Computed values

## wurtzite ZnO (P63mc), Ag on Zn's site next to N on O's site, charge +3, spin 1/2, about Cs symmetry, nucleus: Zn with 3 O at 1.89 to 1.90 Å, 2.55 Å from the atom with the most spin
DD-PBE0 on HSE06 geometries results
CQ(⁶⁷Zn): 63.6 MHz
atomic spin population (Voronoi partitioning): 0.004 electrons

## c-In2O3, Zn–N defect pair (Zn_In–N_O), charge +3, spin 1/2, on the In site with 6 O at a mean 2.19 Å, about C1 symmetry, nucleus: Zn with 1 N at 1.93 Å and 3 O at 1.93 to 1.95 Å, part of the defect, 1.93 Å from the atom with the most spin
PBEsol on HSE06 geometries results
CQ(⁶⁷Zn): 27.5 MHz
atomic spin population (Voronoi partitioning): 0.036 electrons

## wurtzite AlN, Zn–Ge defect pair (Zn_Al–Ge_Al), charge +1, spin 1/2, about C1 symmetry, nucleus: Zn with 4 N at 1.95 to 2.22 Å, part of the defect, 2.22 Å from the atom with the most spin
r2SCAN on HSE06 geometries results
CQ(⁶⁷Zn): 50.2 MHz
atomic spin population (Voronoi partitioning): 0.055 electrons

## β-Ga2O3 (C2/m), Zn–Fe defect pair (Zn_Ga–Fe_Ga), charge +2, spin 3, on the Ga site with 4 O at a mean 1.84 Å and the Ga site with 6 O at a mean 2.00 Å, about C1 symmetry, nucleus: Zn with 4 O at 1.89 to 2.00 Å, part of the defect, 3.3 Å from the atom with the most spin
HSE results
remark: the ground state is unsure
CQ(⁶⁷Zn): -23.2 MHz
EFG asymmetry parameter η: 0.13
atomic spin population (Voronoi partitioning): 0.007 electrons
spin-up minus spin-down s occupation in the atom's PAW sphere: -0.003 electrons
l = 1 component of the spin population in the atom's PAW sphere: -0.007 electrons
Nd↑ − Nd↓ in the atom's PAW sphere: 0.017 electrons